Computed values

SevenNet-l3i5 (machine-learned potential) run on PrAg7O12 [Im-3] finished: frequency of the lowest Γ-point optical mode (negative values denote imaginary frequencies) = -112.6 cm⁻¹
SCAN run on Ti2WMoS8 [Pmm2] (remark: doubtful: it includes the strain energy of another functional's geometry) finished: ΔHf = -1.11 eV per atom